crystal; space group; case; theory; remark; energy of the lowest-lying plasmon mode for the most conducting or the mean polarization [eV]
Mg3Hf2N4; R-3m, No. 166; wavelength: 633, thickness: 10; PBEsol, for the best-conducting or the mean polarisation; above a zero of ε1 at 1.74 eV that is too damped to count; 19.81
LiNiGa2; Fm-3m, No. 225; -; r2SCAN+rVV10, for the best-conducting or the mean polarisation; above a zero of ε1 at 1.76 eV that is too damped to count; 14.38